First-principles data

Within PET-OMat-S (machine-learned potential), monoclinic ScHf₅C₆ (C2/m) (remark: without LO-TO splitting) is found to have a highest zone-center phonon of 669 cm⁻¹.
Within DFT (PBEsol), monoclinic Sc₂In₂GaN₅ (C2/m) (remark: without LO-TO splitting) is found to have a highest zone-center phonon of 599 cm⁻¹.
rhombohedral LaPdGaAl (R3m) was studied in PET-OMAD-S (machine-learned potential) (remark: without LO-TO splitting), where its highest zone-center phonon equals 290 cm⁻¹.
Within DFT (PBEsol), hexagonal TiNb₂N₃ (P6̄m2) (remark: without LO-TO splitting) is found to have a highest zone-center phonon of 633 cm⁻¹.
tetragonal Zr₄CoGa (P4/mcc) was studied in PET-OMat-S (machine-learned potential) (remark: without LO-TO splitting), where its highest zone-center phonon equals 212 cm⁻¹.
Within DFT (PBEsol), cubic LaYAgZn (F4̄3m) (remark: without LO-TO splitting) is found to have a highest zone-center phonon of 128 cm⁻¹.
Within EAM (force field), tetragonal Pd₅Ni (P4/mmm) (remark: without LO-TO splitting) is found to have a highest zone-center phonon of 236 cm⁻¹.
Within DFT (PBEsol), trigonal Mg₂CdZnO₄ (P3m1) (remark: without LO-TO splitting) is found to have a highest zone-center phonon of 605 cm⁻¹.
Within MACE-MPA-0+D3(BJ) (machine-learned potential), Ba2Zr3O8 (C2/m) (remark: without LO-TO splitting) is found to have a highest zone-center phonon of 615 cm⁻¹.
tetragonal Fe₃Al₅ (P4/mmm) was studied in PET-OMat-S (machine-learned potential) (remark: without LO-TO splitting), where its highest zone-center phonon equals 433 cm⁻¹.
Within EAM (force field), hexagonal TaCu₂ (P6/mmm) (remark: without LO-TO splitting) is found to have a highest zone-center phonon of 247 cm⁻¹.
Within DFT (PBEsol), rhombohedral ordered BaS₀.₂₅Se₀.₇₅ (R3̄m) (remark: without LO-TO splitting) is found to have a highest zone-center phonon of 210 cm⁻¹.